Q: What does r²SCAN give for an Mo-site Cu substitution at the coincidence interface joining tetragonal MoSi₂(110) to Si-terminated 3C-SiC(111) (substituting for Mo 1.2 Å from the interface plane, one solute atom per 0.71 nm², matched at 4:9 surface cells, rotated by 0.1°, SiC strained by -2% and -2.3%) (remark: not checked against measurements; an idealized interface, with no sites tried inside the SiC)?
A: The segregation energy relative to a substitutional site in bulk MoSi₂ (negative = favorable segregation) is -1.91 eV.

Q: What does r²SCAN give for As on Si sites at the (211) twin boundary in C11b MoSi₂ (substitutional at the most open Si site, one solute per 0.85 nm²) (remark: not checked against measurements)?
A: The segregation energy relative to a substitutional site in bulk MoSi₂ (negative = favorable segregation) is -0.44 eV.

Task: estimate the RPBE result for B substituting for Si at the coincidence interface of tetragonal MoSi2(110) with O-terminated α-quartz SiO2(0001) (one solute atom per 1.59 nm², matched at 9:7 surface cells, rotated by 19°, SiO2 strained by 4.4% and 4%) (remark: not checked against measurements; an idealized interface, with no sites tried inside the SiO2; the partner has distorted; the solute relaxes over 1 Å off that site).
Answer: solute binding energy at the most stable site relative to a substitutional site in bulk MoSi₂, negative if bound -1.51 eV

Q: What does RPBE give for P substituting for Mo at the coincidence interface of tetragonal MoSi2(110) with Ti(0001) (one solute atom per 0.71 nm², matched at 4:9 surface cells, rotated by 0.1°, Ti strained by 2.8% and 2.5%) (remark: not checked against measurements; an idealized interface, with no sites tried inside the Ti)?
A: The solute binding energy at the most stable site relative to a substitutional site in bulk MoSi₂, negative if bound is -4.49 eV.